Simulation summary

At the r2SCAN level, the (110) surface of ordered GeSe0.25Te0.75 (P2/c) (10.4 Å film) (remark: doubtful: the cells may differ in a second way, such as a distortion that only some of them made, so their differences needn't come from the stated change) shows a calculated smallest direct gap of 1.000 eV.
According to PBEsol+D3(BJ), the potassium silver gold arsenide K3Ag2AuAs2 (C2/m) (remark: doubtful: it includes the strain energy of another functional's geometry) has a mixing energy relative to K3Au3As2 and K3Ag3As2 in the R-3m structure of -8.227 meV per atom.